First-principles data

At the LAK ΔSCF on r²SCAN geometries level, an O atom (neighbours Ga at 1.81 Å (which has 4 O), Ga at 1.82 Å (4 O), Zn at 2.01 Å (4 O); 3.4 Å from the defect) at an O vacancy holding one H (charge +1; as H on metal; the missing O was bonded to 1 Ga and 3 Zn; nearest metals Zn at 1.8 Å, Zn at 1.9 Å, Zn at 2.8 Å, Ga at 3.0 Å and Zn at 3.2 Å) in amorphous Ga-Zn-O with Ga:Zn = 1:2 (remark: not checked against measurements; a learned potential made the glass; includes a lasting rearrangement of the glass; without the cell's charged background, about 0.2 eV higher per unit of positive charge) shows an O 1s BE shift vs. mean O BE of the defect-free film of 0.08 eV.
According to LAK ΔSCF on r²SCAN geometries, an O atom (bonded to 2 Hf at 1.92 to 2.12 Å and 1 Mg at 1.95 Å; bonded to the added Mg; 3.4 Å into the monoclinic HfO2(001) from the electrode's outer plane) at Mg on Hf's site (2.9 Å into the monoclinic HfO2(001) from the electrode's outer plane) in a stack of (001)-oriented monoclinic HfO<sub>2</sub> between (001)-oriented Ti<sub>3</sub>AlC electrodes (remark: atoms' shifts narrowly missed their lab check; one small model of the interface; the stack's own moments are left out) has an O 1s binding energy shift with respect to the same atom without the defect of -0.40 eV.
At the r²SCAN ΔSCF on HSE06 geometries level, an O atom (bonded to 3 Al at 1.76 to 1.99 Å; 2.4 Å from the defect's centre; 5.1 Å into the amorphous Al2O3 from the interface) at an O vacancy (charge 0; 6.7 Å into the amorphous Al2O3 from the interface) in a stack of Al2O3 on Si(001) (remark: atoms' shifts narrowly missed their lab check; one small model of the interface; includes a wider rearrangement of the stack) shows an O 1s binding energy shift with respect to the same atom without the defect of 0.06 eV.
At the PBEsol ΔSCF on HSE06 geometries level, an O atom (bonded to 2 Si at 1.63 to 1.66 Å with an angle of 164°; 3.5 Å from the defect's centre; 1.0 Å into the amorphous SiO2 from the interface at the Si face (0001) of 4H-SiC) at an O vacancy with added F (charge 0; spin moment 1 μB; 1.0 Å into the amorphous SiO2 from the interface at the Si face (0001) of 4H-SiC) in a stack of SiO<sub>2</sub>/4H-SiC structure with polar interfaces (remark: atoms' shifts narrowly missed their lab check; one small model of the interface; the mean of any spin-split line) shows an O 1s CLS vs. mean BE inside defect-free a-SiO<sub>2</sub> of -0.50 eV.
According to HSE06 ΔSCF, an O atom (bonded to 3 Al at 1.78 to 1.80 Å; 2.3 Å from the defect's centre; 2.8 Å into the amorphous Al2O3 from the interface) at an O vacancy (charge +1; spin moment 1 μB; 2.6 Å into the amorphous Al2O3 from the interface) in a stack of a-Al<sub>2</sub>O<sub>3</sub>/a-SiO<sub>2</sub> stack (remark: atoms' shifts narrowly missed their lab check; one small model of the interface; the mean of any spin-split line; not converged with the cell's size) has an O 1s CLS vs. mean BE inside defect-free a-Al<sub>2</sub>O<sub>3</sub> of 1.32 eV.
According to r²SCAN ΔSCF on HSE06 geometries, an O atom (bonded to 1 Ga at 1.83 Å and 2 Zn at 1.91 to 1.97 Å; 4.8 Å from the defect's centre; 1.4 Å into the amorphous InGaZnO4 from the interface) at an O vacancy (charge 0; 2.4 Å into the amorphous InGaZnO4 from the interface) in a stack of a-HfO<sub>2</sub>/a-InGaZnO<sub>4</sub> stack (remark: atoms' shifts narrowly missed their lab check; one small model of the interface; includes a wider rearrangement of the stack; atoms move off their sites; not converged with the cell's size) has an O 1s binding energy shift with respect to the same atom without the defect of -0.16 eV.
According to HSE06 ΔSCF on r²SCAN+rVV10 geometries, an O atom (in C6H15O3Si; bonded to C and Si; one of 2 alike) of reacted Si(OEt)4 (split into C6H15O3Si (on Hf and O) and C2H5O (on Hf)) on fluorinated monoclinic HfO2(001), with 7.6 bridging F per nm² (coverage 0.95 per nm²) (remark: not checked against measurements; one of several forms of this termination; the surface is metastable, as it has a lower form; other products may be lower) has an O 1s BE shift from O bonded to C and Si in TEOS vapor of 0.40 eV.
According to r²SCAN ΔSCF on HSE06 geometries, an O atom (bonded to 2 Si at 1.61 Å with an angle of 149°; 4.4 Å from the defect's centre; 3.8 Å into the amorphous SiO2 from the interface) at a Si dangling bond (backed by two N and one O) with added O (charge -1; 0.1 Å into the amorphous Si3N4 from the interface) in a stack of SiO2 on Si3N4 (remark: atoms' shifts narrowly missed their lab check; one small model of the interface; a lower structure may be missing) has an O 1s CLS vs. mean BE inside defect-free a-SiO<sub>2</sub> of -0.51 eV.
At the HSE06 ΔSCF on r²SCAN geometries level, an O atom (of a hydroxyl; neighbours Ga at 1.96 Å (which has 5 O), In at 2.17 Å (4 O); H at 0.978 Å; 0.98 Å from the defect) at interstitial H (charge -1; as a hydroxyl; nearest metals Ga at 2.4 Å, In at 2.8 Å, Ga at 2.9 Å, Ga at 3.1 Å and Ga at 3.4 Å) in amorphous In-Ga-O with In:Ga = 1:2 (remark: a learned potential made the glass; metals trap two of the electrons, and in HSE06 such forms are almost never as stable as charge +1; without the cell's charged background, about 0.2 eV higher per unit of positive charge) shows an O 1s BE shift vs. mean O BE of the defect-free film of 0.76 eV.
At the PBEsol ΔSCF on r²SCAN+rVV10 geometries level, an O atom (bonded to Mo; one of 2 alike) of intact adsorbed MoO2Cl2 on AlN(10-10), with one F on each top Al and one H on each top N (adsorbate coverage of 1.08 per nm²) (remark: not checked against measurements) shows a ΔBE(O 1s) vs. O bonded to Mo in MoO<sub>2</sub>Cl<sub>2</sub>(g) of -1.36 eV.
At the r²SCAN ΔSCF level, an O atom (neighbours Ga at 1.93 Å (which has 4 O), Ga at 1.99 Å (4 O), In at 2.19 Å (5 O), In at 2.36 Å (6 O); 2.33 Å from the defect) at an O vacancy holding one H (charge +1; as H on metal; the missing O was bonded to 1 In and 2 Ga; nearest metals Ga at 1.9 Å, Ga at 2.1 Å, In at 2.2 Å, Ga at 3.6 Å and Ga at 3.6 Å) in amorphous In-Ga-O with In:Ga = 1:5 (remark: not checked against measurements; a learned potential made the glass; without the cell's charged background, about 0.2 eV higher per unit of positive charge) shows an O 1s BE shift vs. mean O BE of the defect-free film of 0.86 eV.
According to PBEsol ΔSCF on HSE06 geometries, an O atom (bonded to 1 Si at 1.64 Å and 1 Hf at 2.07 Å with an angle of 136°; 4.1 Å from the defect's centre; 0.9 Å into the amorphous HfO2 from the interface) at a Si dangling bond (backed by two Si and one O) with added OH (charge 0; 0.4 Å into the amorphous HfO2 from the interface) in a stack of HfO<sub>2</sub>/Si(001) (remark: atoms' shifts narrowly missed their lab check; one small model of the interface) has an O 1s binding energy shift with respect to the same atom without the defect of -0.36 eV, an initial-state O 1s binding energy shift relative to the same atom in the defect-free structure of -0.36 eV and a final-state relaxation contribution to the O 1s BE shift vs. the same atom with no defect of 0.00 eV.
At the PBEsol ΔSCF on r²SCAN geometries level, a beryllium-on-silicon substitution complexed with interstitial oxygen (Be<sub>Si</sub>–O<sub>i</sub>) in 4H-SiC (4H polytype, charge -2, on the Si site with 4 C at 1.89 to 1.90 Å, atom: O with 1 C at 1.43 Å, 1 Be at 1.53 Å and 1 Si at 1.82 Å, part of the defect) (remark: such values missed their lab check) shows an O 1s core-level binding energy shift relative to substitutional O on the C site in charge state +2 of -3.73 eV.
According to HSE06 ΔSCF, an O atom (bonded to 4 Al at 1.81 to 2.04 Å; 4.4 Å from the defect's centre; 4.1 Å into the amorphous Al2O3 from the interface) at an O vacancy (charge +2; 3.1 Å into the amorphous Al2O3 from the interface) in a stack of a-HfO<sub>2</sub>/a-Al<sub>2</sub>O<sub>3</sub> stack (remark: atoms' shifts narrowly missed their lab check; one small model of the interface; atoms move off their sites; the defect has rebonded away from its first site) has an O 1s binding energy shift with respect to the same atom without the defect of 1.34 eV.
According to HSE06 ΔSCF on r²SCAN geometries, an O atom (of a hydroxyl; neighbours Zn at 2.04 Å (which has 4 O), Zn at 2.04 Å (4 O), In at 2.26 Å (6 O); H at 0.978 Å; 0.98 Å from the defect) at interstitial H (charge -1; as a hydroxyl; nearest metals Zn at 2.6 Å, In at 2.6 Å, Ga at 2.6 Å, Zn at 2.6 Å and Ga at 2.7 Å) in amorphous mixed oxide of indium, gallium and zinc in the atomic proportions 5:1:3 (remark: a learned potential made the glass; it may ionize in a larger cell; metals trap two of the electrons, and in HSE06 such forms are almost never as stable as charge +1; includes a lasting rearrangement of the glass; without the cell's charged background, about 0.2 eV higher per unit of positive charge) has an O 1s BE shift vs. mean O BE of the defect-free film of 1.07 eV.
According to r²SCAN ΔSCF on r²SCAN+rVV10 geometries, an O atom (in CO; bonded to C) of the adsorbed product of the step Ni(CO)4 → Ni(CO)3* + CO* on adsorbate-free Ir(111) (adsorbate coverage of 0.98 per nm²) (remark: not checked against measurements; the product may have lower forms) has a BE(O 1s) + Φ(adsorbate-free surface) − BE(O 1s, O bonded to C in Ni(CO)<sub>4</sub> gas) of -2.64 eV, an O 1s BE shift, initial-state part (adsorbate-free surface WF added, reference: O bonded to C in gas-phase Ni(CO)<sub>4</sub>) of -0.02 eV and an O 1s BE shift due to final-state effects, referenced to O bound to C in Ni(CO)<sub>4</sub> vapor (WF of the adsorbate-free surface added to the BE) of -2.62 eV.
According to r²SCAN ΔSCF, an O atom (neighbours Ga at 1.81 Å (which has 4 O), Zn at 1.95 Å (4 O), Zn at 1.95 Å (4 O); 3.18 Å from the defect) at an O vacancy holding one H (charge +1; as H on metal; the missing O was bonded to 1 Ga and 3 Zn; nearest metals Zn at 1.7 Å, Zn at 2.1 Å, Zn at 2.2 Å, Ga at 3.0 Å and Zn at 3.4 Å) in amorphous Ga-Zn-O with Ga:Zn = 1:5 (remark: not checked against measurements; a learned potential made the glass; without the cell's charged background, about 0.2 eV higher per unit of positive charge) has an O 1s BE shift vs. mean O BE of the defect-free film of -0.36 eV.
At the r²SCAN ΔSCF on HSE06 geometries level, an O atom (bonded to 2 Hf at 2.05 to 2.59 Å and 2 Zr at 2.08 to 2.12 Å; 2.8 Å from the defect's centre; 2.9 Å into the orthorhombic Hf0.5Zr0.5O2 from the interface) at an O vacancy (charge 0; 4.5 Å into the orthorhombic Hf0.5Zr0.5O2 from the interface) in a stack of orthorhombic Hf0.5Zr0.5O2(100) on amorphous SiO2 (remark: atoms' shifts narrowly missed their lab check; one small model of the interface; the alloy is an ordered stand-in) shows an O 1s binding energy shift with respect to the same atom without the defect of -0.01 eV.
At the PBEsol ΔSCF on HSE06 geometries level, an O atom (bonded to 1 Si at 1.60 Å and 2 Hf at 2.09 to 2.23 Å; 0.1 Å into the amorphous HfO2 from the SiO2/HfO2 interface nearest the channel's lower face) in a stack of HfO<sub>2</sub>/SiO<sub>2</sub> on Si<sub>0.5</sub>Ge<sub>0.5</sub>(001) pseudomorphically strained to Si (remark: atoms' shifts narrowly missed their lab check; one small model of the interface; the alloy is an ordered stand-in; includes this model's interface dipole) shows an O 1s binding energy minus its mean inside the amorphous SiO<sub>2</sub> on the top side of the channel of -0.56 eV, an O 1s initial-state shift with respect to the average binding energy in the interior of the amorphous SiO<sub>2</sub> on top of the channel of -0.01 eV and an O 1s final-state shift vs. the mean peak position inside the a-SiO<sub>2</sub> on the channel's top face of -0.55 eV.
At the r²SCAN ΔSCF level, an O atom (of a hydroxyl; neighbours In at 2.26 Å (which has 6 O), In at 2.38 Å (6 O), In at 2.46 Å (6 O); H at 0.970 Å; 0.97 Å from the defect) at interstitial H (charge -1; as a hydroxyl; nearest metals In at 2.5 Å, In at 2.5 Å, In at 2.6 Å, In at 2.9 Å and In at 2.9 Å) in amorphous In-Zn oxide (In:Zn = 5:1) (remark: a learned potential made the glass; the structure isn't a minimum in HSE06; it may ionize in a larger cell; metals trap two of the electrons, and in HSE06 such forms are almost never as stable as charge +1; includes a lasting rearrangement of the glass; without the cell's charged background, about 0.2 eV higher per unit of positive charge) shows an O 1s BE shift vs. mean O BE of the defect-free film of 1.30 eV.
At the HSE06 ΔSCF on r²SCAN geometries level, an O atom (neighbours In at 2.13 Å (which has 6 O), In at 2.16 Å (6 O), In at 2.28 Å (6 O), In at 2.30 Å (6 O)) in amorphous mixed oxide of indium, gallium and zinc in the atomic proportions 10:1:1 (no defects, quench #6) (remark: not checked against measurements; a learned potential made the glass) shows an O 1s BE shift vs. mean O BE of the defect-free film of -0.34 eV.
At the HSE06 ΔSCF on r²SCAN geometries level, an O atom (neighbours Ga at 1.93 Å (which has 4 O), In at 2.11 Å (5 O), In at 2.13 Å (5 O), In at 2.24 Å (6 O)) in amorphous mixed oxide of indium, gallium and zinc in the atomic proportions 4:1:1 (no defects, quench #5) (remark: not checked against measurements; a learned potential made the glass) shows an O 1s BE shift vs. mean O BE of the defect-free film of 0.97 eV.
At the r²SCAN ΔSCF level, an O atom (neighbours Zn at 1.94 Å (which has 5 O), In at 2.08 Å (6 O), In at 2.08 Å (5 O); 3.18 Å from the defect) at an O vacancy holding one H (charge -1; as H on metal; the missing O was bonded to 3 Zn; nearest metals Zn at 1.7 Å, Zn at 1.7 Å, Zn at 2.8 Å, Zn at 3.1 Å and In at 3.1 Å) in amorphous In-Zn-O with In:Zn = 1:2 (remark: not checked against measurements; a learned potential made the glass; it may ionize in a larger cell; metals trap two of the electrons, and in HSE06 such forms are almost never as stable as charge +1; includes a lasting rearrangement of the glass; without the cell's charged background, about 0.2 eV higher per unit of positive charge) shows an O 1s BE shift vs. mean O BE of the defect-free film of -0.59 eV.
At the LAK ΔSCF on r²SCAN geometries level, an O atom (bonded to 2 Hf at 2.09 to 2.10 Å and 2 Zr at 2.16 to 2.49 Å; 2.4 Å from the defect's centre; 3.5 Å into the orthorhombic Hf0.5Zr0.5O2 from the electrode's outer plane that the polarization points towards) at an O vacancy (4.1 Å into the orthorhombic Hf0.5Zr0.5O2 from the electrode's outer plane that the polarization points towards) in a stack of orthorhombic Hf0.5Zr0.5O2 between W(001) electrodes (remark: atoms' shifts narrowly missed their lab check; one small model of the interface; the shift's zero is unsure by a few tenths of an eV) shows an O 1s core-level binding energy shift, referenced to the mean line 3 to 5.5 Å from the metal in orthorhombic Hf<sub>0.5</sub>Zr<sub>0.5</sub>O<sub>2</sub> without the defect of 0.20 eV.